Computed values

Sc5AsSe5 (space group C2/m), (010) surface, 8.1 Å film; LDA; vacuum work function: 3.73 eV
V-W-Pd compound VWPd₄ (space group P4/mmm, No. 123), (110)-oriented surface, 7.7 Å film; HSE06; vacuum work function: 4.45 eV
Pd-In compound Pd₇In₃ (space group C2/m, No. 12), (110)-oriented surface, 7.8 Å film; r2SCAN; vacuum work function: 4.48 eV
Ti-Mn-Fe compound Ti₂MnFe (space group P4/mmm, No. 123), (110)-oriented surface, 8.3 Å film; r2SCAN (remark: doubtful); vacuum work function: 4.56 eV
La6GeTe3S2 (space group C2/m), (010) surface, 19.3 Å film; HISS; vacuum work function: 2.36 eV
Hf-Ni-Ga compound Hf₂Ni₂Ga (space group P4/mbm, No. 127), (100)-oriented surface, 10.3 Å film; HSE06; vacuum work function: 3.67 eV
Ca3Mg2In2, (001) film, about 10 Å thick (on the ordered crystal's own axes), with Ba for the outermost Ca; vdW-DF2; vacuum work function: 2.69 eV
Sr-Mg-Ag-Sn compound SrMgAgSn₂ (space group I4̄m2, No. 119), (100)-oriented surface, 6.9 Å film; PBEsol; vacuum work function: 3.72 eV
Ir4Cu (space group I4/m), (101) surface, 12.8 Å film; r2SCAN+SOC; vacuum work function: 4.90 eV
CrCo₂Ge Heusler alloy, (110)-oriented surface, 6.0 Å film; r2SCAN (remark: doubtful); vacuum work function: 4.47 eV
NiAuSn2 (space group Pmmn), (100) surface, 7.7 Å film; PBEsol; vacuum work function: 4.43 eV
Ba8Ca (space group I4/mmm), (100) surface, 6.4 Å film; vdW-DF-cx; vacuum work function: 0.56 eV
titanium nickel silicide Ti₃Ni₂Si₄ (space group C2/m, No. 12), (001)-oriented surface, 6.8 Å film; PBEsol; vacuum work function: 4.11 eV
Ta7Cr6, (10-11) film, about 8 Å thick, with W for the outermost Cr; HSE06; vacuum work function: 4.10 eV
Ca-La-Cu-Ga compound Ca₂LaCu₄Ga₂ (space group C2/m, No. 12), (110)-oriented surface, 7.8 Å film; HSE06; vacuum work function: 3.16 eV
Sc-Pd-Au compound Sc₂PdAu (space group P4/mmm, No. 123), (110)-oriented surface, 7.0 Å film; r2SCAN+SOC; vacuum work function: 3.49 eV
yttrium zirconium germanide YZrGe, (100) slab, about 8 Å thick (on the ordered crystal's own axes); vdW-DF3-opt1; vacuum work function: 3.57 eV
V-Ru compound V₇Ru (space group I4/mmm, No. 139), (100)-oriented surface, 6.3 Å film; r2SCAN+SOC; vacuum work function: 4.83 eV
scandium tungsten carbide Sc₂W₂C₃ (space group C2/m, No. 12), (001)-oriented surface, 5.2 Å film; PBEsol; vacuum work function: 4.56 eV
ordered MoS₀.₅SeTe₀.₅, Cl replacing S in a sheet, 1 in 6; HSE06 (remark: doubtful); vacuum work function: 4.32 eV
iron tantalum telluride FeTaTe₃ (space group P2₁/m, No. 11), isolated sheet, 1 layer; BEEF-vdW; vacuum work function: 4.95 eV
Ni-Cu-Zn compound NiCu₂Zn₃ (space group P4/mmm, No. 123), (110)-oriented surface, 7.5 Å film; LDA; vacuum work function: 4.22 eV
Hf-Zr-Ni compound Hf₂ZrNi (space group P4/mmm, No. 123), (110)-oriented surface, 11.2 Å film; PBEsol; vacuum work function: 3.89 eV
Hf2Si, (100) film, about 10 Å thick, with Ti for the outermost Hf; vdW-DF-cx; vacuum work function: 2.75 eV
hafnium titanium selenide HfTi₂Se, (110) slab, about 10 Å thick (on the ordered crystal's own axes), with Mo for the outermost Ti; r2SCAN; vacuum work function: 3.54 eV
tellurium (Te) (space group Pm3̄m, No. 221), (001)-oriented surface, 9.5 Å film; r2SCAN+D3(BJ)+SOC; vacuum work function: 4.44 eV; vs experiment: Te (P3121): work function = 4.7 eV (polycrystal, preferred literature value)
La₂Fe₂O₃S₂ (space group I4/mmm, No. 139), (100)-oriented surface, 7.9 Å film; HSE06 (remark: doubtful: the run may have ended in a false, metastable or unconverged electronic or spin state); vacuum work function: 3.09 eV
Ta-Nb-Rh compound Ta₃Nb₄Rh (space group P4/mmm, No. 123), (110)-oriented surface, 11.5 Å film; r2SCAN; vacuum work function: 4.53 eV
CuIn (space group P6/mmm), (10-10) surface, 6.1 Å film; r2SCAN; vacuum work function: 4.16 eV
Y-Ir-Ga compound Y₂IrGa₃ (space group P6₃/mmc, No. 194), (101̄0)-oriented surface, 9.4 Å film; r2SCAN; vacuum work function: 3.10 eV
HfTiB4 (space group I-4m2), (100) surface, 4.8 Å film; r2SCAN; vacuum work function: 4.82 eV
La-Cu compound La₃Cu₂ (space group I4/mmm, No. 139), (101)-oriented surface, 10.7 Å film; TASK; vacuum work function: 2.71 eV